ordered LiMg1.5Hg1.5 [P6_3/mcm, hexagonal] by r²SCAN, for the best-conducting or the mean polarisation → lowest plasmon energy for the electric field along the most conductive direction or averaged over directions 10.33 eV
Ba2Ir2I [R-3m, rhombohedral], wavelength: 1550, thickness: 10 by PBE, for the best-conducting or the mean polarisation → lowest plasmon energy for the electric field along the most conductive direction or averaged over directions 4.51 eV
CaNiGaGe [Cmcm, orthorhombic] by r²SCAN, for the best-conducting or the mean polarisation (remark: above a zero of ε1 at 2.49 eV that is too damped to count) → lowest plasmon energy for the electric field along the most conductive direction or averaged over directions 13.48 eV
CaTlIn [P6_3mc, hexagonal] by r²SCAN, for the best-conducting or the mean polarisation (remark: above a zero of ε1 at 0.42 eV that is too damped to count) → lowest plasmon energy for the electric field along the most conductive direction or averaged over directions 11.13 eV
SrSb3 [Pm-3m, cubic], wavelength: 513, thickness: 10 by r²SCAN+rVV10, for the best-conducting or the mean polarisation → lowest plasmon energy for the electric field along the most conductive direction or averaged over directions 14.51 eV
Mg2AlSi3 [P4/mmm, tetragonal] by r²SCAN, for the best-conducting or the mean polarisation → lowest plasmon energy for the electric field along the most conductive direction or averaged over directions 16.55 eV
Y2PtZn [Fm-3m, cubic], wavelength: 633, thickness: 10 by PBEsol, for the best-conducting or the mean polarisation → lowest plasmon energy for the electric field along the most conductive direction or averaged over directions 11.98 eV
Pd3S8 [R-3, rhombohedral] by r²SCAN, for the best-conducting or the mean polarisation (remark: above a zero of ε1 at 2.25 eV that is too damped to count) → lowest plasmon energy for the electric field along the most conductive direction or averaged over directions 21.16 eV
CaMgZn [Pnma], wavelength: 350, thickness: 10 by PBEsol, for the best-conducting or the mean polarisation → lowest plasmon energy for the electric field along the most conductive direction or averaged over directions 10.38 eV
Mg3Pd3SnSb2 [I-4m2], wavelength: 633, thickness: 10 by PBEsol, for the best-conducting or the mean polarisation → lowest plasmon energy for the electric field along the most conductive direction or averaged over directions 2.16 eV
Sr2C6P [P-3m1, trigonal] by r²SCAN+rVV10, for the best-conducting or the mean polarisation → lowest plasmon energy for the electric field along the most conductive direction or averaged over directions 1.84 eV
LiBa2Bi3 [I4mm, tetragonal], wavelength: 1064, thickness: 10 by PBE, for the best-conducting or the mean polarisation → lowest plasmon energy for the electric field along the most conductive direction or averaged over directions 9.13 eV